Computed values

GGA-PBE run on ZrSr2O4 (Pbam, #55), +1% biaxial strain in the (010) plane finished: longest distance from Sr to its first shell of neighbours = 2.934 Å, strain normal to the (010) plane = -1.024 %